Calculated properties

Ti2SrPbO6 (P4/mmm, no. 123), at p = 5 GPa | DFT (r2SCAN) | ΔV/V_0: -2.461 %
Sn2CO2 (I-4m2, no. 119), at p = 3 GPa | DFT-PBEsol | ΔV/V_0: -3.008 %
ordered Hf0.4Zr0.6O2 (R-3m, no. 166), at p = 6 GPa | DFT-PBEsol | ΔV/V_0: -2.166 %
InTi2C MAX phase, at p = 6 GPa | DFT-PBEsol | ΔV/V_0: -3.856 %